## Cd3Ag3Al2 (P-62m)
BEEF-vdW results
remark: doubtful: it includes the strain energy of another functional's geometry
formation energy from the elements: 0.12 eV atom⁻¹

## ordered Sn0.4Ge0.6Se0.2Te0.8 (R3m), -2.4% biaxial strain parallel to (11-20), zero out-of-plane strain
r2SCAN+rVV10 results
remark: doubtful: the gap is so narrow that the bands may be crossed or inverted
calculated smallest direct gap: 0.329 eV

## Al4NAs2P (R3m)
r2SCAN+SOC results
remark: doubtful: the gap is so narrow that the bands may be crossed or inverted
calculated smallest direct gap: 0.098 eV

## ordered GaInTe2.5Se0.5 (Cm)
HSE06+D3(BJ) results
calculated smallest direct gap: 1.150 eV
direction-averaged hole mass m_h (harmonic mean): 0.526 m_e

## In3Al2N5 (I-4m2)
LDA results
formation energy from the elements: -0.77 eV atom⁻¹

## ordered Al0.5In0.5Ni (P6_3/mmc)
PBEsol results
remark: without LO-TO splitting
highest Γ-point phonon frequency: 348 1/cm

## Ca8ZnAg3 (P422)
PBEsol results
volume: 29.7 Å³/atom

## Zn5SeTe4 (I-4m2)
PBEsol results
bulk modulus B_0: 53 GPa

## NbVWSi6 (Fmm2)
HSE06 results
calculated band-gap energy: 0.00 eV

## Zr2CO (R-3m), -0.5% strain applied along the [0001] axis
HSE06 results
volume: 12.5 Å³/atom

## Sr6Ag3AlSn2 (C2), -1% strain applied along the [001] axis
SevenNet-0 (machine-learned potential) results
remark: without LO-TO splitting
highest Γ-point phonon frequency: 211 1/cm

## Ta3MoZn2C2 (P3m1)
r2SCAN+SOC results
D(E) averaged from about 0.2 eV below to about 0.2 eV above E_F: 0.292 states/eV per atom

## ordered Ga0.25Al0.75P0.5Sb0.5 (P-4m2)
PET-MAD-S 1.6 (machine-learned potential) results
formation energy from the elements: -0.43 eV atom⁻¹

## Ag2ScPd2 (C2/m)
r2SCAN results
volume: 16.7 Å³/atom

## HfTiSe2Te2 (P3m1)
rVV10 results
volume: 27.0 Å³/atom

## AgSbS (C2/m), pressurized to 4.5 GPa
HSE06 results
volume: 22.0 Å³/atom